r2SCAN meta-GGA gives Mg$_{5}$Ag$_{2}$In$_{2}$ (Cmce) a shortest Mg–Ag bond length of 2.76 Å and a shortest Mg–In bond length of 2.96 Å.
r2SCAN meta-GGA predicts that YSn2Ge (P4/mmm) has a Sn–Sn nearest-neighbor distance of 3.14 Å and a shortest Y–Ge bond length of 3.14 Å.
r2SCAN meta-GGA gives Ga$_{3}$Al$_{5}$ (Fmmm) a shortest Ga–Al bond length of 2.82 Å and an Al–Al nearest-neighbor distance of 2.83 Å.
r2SCAN meta-GGA gives Ti$_{3}$FeNi$_{2}$ (Cmmm) a shortest Ti–Fe bond length of 2.55 Å and a shortest Ti–Ni bond length of 2.57 Å.
r2SCAN meta-GGA predicts that Mn$_{3}$FeS$_{6}$ (R$\bar{3}$) has a shortest Mn–S bond length of 2.38 Å and a shortest Fe–S bond length of 2.42 Å.
r2SCAN meta-GGA gives Y3Pt8Au (R3m) a Pt–Pt nearest-neighbor distance of 2.65 Å, a shortest Y–Pt bond length of 2.98 Å and a shortest Pt–Au bond length of 3.07 Å.
r2SCAN meta-GGA predicts that BaRhZn$_{3}$ (C2/m) has a shortest Rh–Zn bond length of 2.46 Å, a Zn–Zn nearest-neighbor distance of 2.54 Å and a shortest Ba–Zn bond length of 3.19 Å.
r²SCAN+U gives Sr$_{3}$FeO$_{4}$F (I4/mcm) a shortest Fe–O bond length of 1.88 Å, a shortest Sr–O bond length of 2.42 Å and a shortest Sr–F bond length of 2.53 Å.
r2SCAN meta-GGA gives SrYPt$_{2}$ (Pmn2$_{1}$) a Pt–Pt nearest-neighbor distance of 2.86 Å, a shortest Y–Pt bond length of 2.90 Å and a shortest Sr–Pt bond length of 3.13 Å.
r2SCAN meta-GGA gives LaMgGa$_{3}$ (Cmcm) a Ga–Ga nearest-neighbor distance of 2.45 Å, a shortest Mg–Ga bond length of 2.71 Å and a shortest La–Ga bond length of 3.27 Å.
r²SCAN+rVV10 predicts that C$_{30}$H$_{20}$Co$_{2}$N$_{6}$O$_{8}$ (P$\bar{1}$) has a shortest C–H bond length of 1.08 Å, a shortest C–O bond length of 1.25 Å, a shortest C–N bond length of 1.33 Å and a shortest Co–O bond length of 2.03 Å.
r²SCAN+rVV10 predicts that Eu$_{3}$CdO (Pm$\bar{3}$m) has a shortest Eu–O bond length of 2.50 Å and a shortest Eu–Cd bond length of 3.54 Å.
r2SCAN meta-GGA predicts that Mg$_{2}$Pd$_{3}$Ga$_{9}$ (C2/c) has a Ga–Ga nearest-neighbor distance of 2.47 Å, a shortest Pd–Ga bond length of 2.47 Å and a shortest Mg–Pd bond length of 2.88 Å.
r2SCAN meta-GGA predicts that La$_{3}$Ir$_{2}$Zn$_{3}$ (Cmcm) has a shortest Ir–Zn bond length of 2.59 Å, a shortest La–Zn bond length of 3.00 Å and a shortest La–Ir bond length of 3.03 Å.
r²SCAN+U predicts that Gd$_{2}$MnCrO$_{6}$ (P2$_{1}$/c) has a shortest Mn–O bond length of 1.90 Å, a shortest Cr–O bond length of 1.97 Å and a shortest Gd–O bond length of 2.29 Å.
r2SCAN meta-GGA gives TlPbCuAs2S5 (P-1) a shortest As–S bond length of 2.23 Å, a shortest Cu–S bond length of 2.23 Å, a shortest Pb–S bond length of 2.80 Å and a shortest Tl–S bond length of 3.03 Å.